Computed values

## ordered Hf₀.₈Ti₀.₂N(100) slab in I4/m, 10.6 Å thick
r2SCAN meta-GGA results
average distance from each atom to its closest neighbor: 2.151 Å
geometric slab thickness excluding atomic radii: 9.995 Å
minimum interatomic distance: 2.062 Å

## bismuth trisulfide in P1̄, neutral S vacancy (V_S) (4-fold site), 30-site supercell, μ_S at the S-rich limit
HSE06 hybrid DFT results
remark: doubtful: it includes the strain energy of another functional's geometry
formation enthalpy: 1.36 eV